Computed values

According to rev-vdW-DF2, a MoSSe/MoSSe bilayer in AbA AbA stacking whose lower layer has its S side up and upper layer its S side down, sequence Se-Mo-S then S-Mo-Se from the bottom (8 GPa pressure applied perpendicular to the layers, first letter is the lowest site, anion sites in capitals) (remark: not checked against measurements; sensitive to the choice of valence shells) has a ΔE (ΔH under pressure) vs. AbA BcB stacking of 349.65 meV per unit cell and a spacing of the atomic planes bounding the van der Waals gap of 3.092 Å.